DFT results

1. Co2NiPt3 in Cmmm: r2SCAN meta-GGA electric field gradient asymmetry η at the nickel nucleus 0.17
2. AlGa4IrSc in P4/mmm, 193Ir Mössbauer spectrum: r2SCAN meta-GGA nuclear quadrupole splitting of Ir 0.84 mm/s, electric field gradient Vzz at Ir 5.47 ×10²¹ V/m², electric field gradient asymmetry η at the iridium nucleus 0.00
3. Sr2IrO8H8 in P21/c, 193Ir Mössbauer spectrum: r2SCAN meta-GGA nuclear quadrupole splitting of Ir -5.75 mm/s, electric field gradient Vzz at Ir -34.2 ×10²¹ V/m², electric field gradient asymmetry η at the iridium nucleus 0.76
4. IrNbTa14 in Cmmm: r2SCAN meta-GGA absolute value of the nuclear quadrupole coupling constant of iridium 66.1 MHz, highest pure quadrupole resonance frequency of iridium 35.6 MHz